First-principles data

Crystal, Space group, Theory, Volume per atom [Å3/atom]
NaCr3O8, C2/m, r²SCAN, 13.1
Zr2C, P-3m1, rev-vdW-DF2, 17.1